First-principles data

Compound & Theory & Remark & Formation energy of the Rh vacancy [eV] & Formation energy of the Rh self-interstitial [eV] \\
\hline
Rh self-diffusion in bulk fcc Rh & r2SCAN & this method missed its lab check & 1.81 & 6.50 \\